Simulation summary

[DFT (PBEsol)] MgNi3 [P-4m2]: DOS near E_F (about ±0.4 eV) = 1.165 states/eV per atom
[DFT (PBEsol)] orthorhombic Mn3Si(001) [Pmmn, No. 59], slab thickness = 4.2 Å (remark: doubtful): ⟨d_NN⟩ = 2.422 Å, smallest interatomic separation = 2.421 Å
[HSE06 hybrid DFT] tetragonal ZnPt7Ca2P3 [I-4m2, No. 119], V(P)^× (4-fold site), 26-atom simulation cell, with respect to the elemental phases (remark: doubtful: it includes the strain energy of another functional's geometry): E_f = 2.9 eV
[SCAN+rVV10] monoclinic GaAuCa(110) [C2/m, No. 12], slab thickness = 7.8 Å (remark: doubtful: it includes the strain energy of another functional's geometry): specific surface energy = 1.4 J/m²
[r2SCAN+rVV10] 6R-TaSe2, Pb(Ta) (site 2 of 2), on 1 of 8 sublattice sites: DOS near E_F (about ±0.4 eV) = 0.472 states/eV per atom
[PET-OMat-S (machine-learned potential)] tetragonal Pt7V [I4/mmm, No. 139] (remark: without LO-TO splitting): highest phonon wavenumber at q = 0 (without LO–TO splitting) = 199 cm-1
[r2SCAN+rVV10] tetragonal Mn2BaPAs [I4mm, No. 107], Te(As), on 1 of 5 sublattice sites: spin polarization near E_F = -27.94 %, M_tot per cell = 43.59 Bohr magnetons, maximum local spin moment = 4.028 Bohr magnetons
[v2-sregTM] tetragonal Mo3Si4 [I4/mmm, No. 139], V(Si)^× (10-fold site), calculated in a cell of 35 atoms: DOS near E_F (about ±0.4 eV) = 0.331 states/eV per atom
[rMS-RPBEl] y-Y2Si2O7, W(Y), on 1 of 8 sublattice sites (remark: doubtful: it includes the strain energy of another functional's geometry): energy of substitution = 8.8 eV
[r2SCAN meta-GGA] hexagonal delafossite CuScO2, Pt(Sc), on 1 of 8 sublattice sites: M_tot per cell = 1 Bohr magnetons, maximum local spin moment = 0.516 Bohr magnetons
[HSE06 hybrid DFT] MgNiSi [P4/nmm], (100) surface, 9.6 Å film: work function = 4.3 eV
[rVV10] SnPt3S3Se5 [Pm], neutral S vacancy (next to 1 Pt and 2 Sn), 24-atom cell: DOS near E_F (about ±0.4 eV) = 0.206 states/eV per atom
[DFT (PBEsol)] tetragonal Al5ZnS8 [I-4m2, No. 119], Zn(S)^× (next to 3 Al and 1 Zn), calculated in a cell of 28 atoms: DOS near E_F (about ±0.4 eV) = 0.198 states/eV per atom
[DFT (PBEsol)] Cu7Al [Fm-3m], neutral H interstitial, 32-atom cell, Al-rich: E_f = 0.3 eV
[r2SCAN meta-GGA] tetragonal NiFe7 [I4/mmm, No. 139], Co(Fe) (site 2 of 3), on 1 of 28 sublattice sites: DOS near E_F (about ±0.4 eV) = 0.523 states/eV per atom, spin polarization near E_F = -50.88 %, M_tot per cell = 78.82 Bohr magnetons, maximum local spin moment = 2.940 Bohr magnetons
[HSE06+D3] monoclinic VMgI4 [P2/m, No. 10], 2D sheet, number of layers: 2: cleavage energy = 0.1 J/m²